Simulation summary

1. substitutional Cl on the O site in amorphous In-Zn-O (In:Zn = 1:1), mean over sites, E_F = E_c, versus ½Cl2 and ½O2: HSE06 (relaxed in HSE06) (remark: a learned potential made the glass; not checked against measurements; some sites trap no further electrons) E_form, charge state +1 1.26 eV
2. diamond cubic Si, complex of cobalt in an interstitial position and a substitutional germanium atom, charge +1, spin 1, about C2v symmetry: DD-PBE0 on HSE06 geometries net unpaired spin on all cobalt atoms combined 1.60 electrons, net unpaired spin on all germanium atoms combined 0.00 electrons, net unpaired spin on all silicon atoms combined 0.40 electrons
3. reaction cyclo[C(CH2CH3)(SiH)CHCHCHCH]* → (EtCp)* + SiH* on Ni/Si-terminated NiSi(010) (axes b < a < c): r2SCAN+rVV10//rev-vdW-DF2 (remark: not checked against measurements) ΔE_r (each adsorbed species calculated separately) -0.43 eV
4. clean (111) surface of copper, H2O adsorbed on a full inhibitor layer of iodoethane (bound by EtI → C2H5* + I*; 2.7 per nm²), 1.48 nm² surface unit cell: r2SCAN+rVV10 shortest O–Cu distance between the molecule and the surface (O in the molecule, Cu in the surface) 2.18 Å, Bader charge of the adsorbate 0.01 e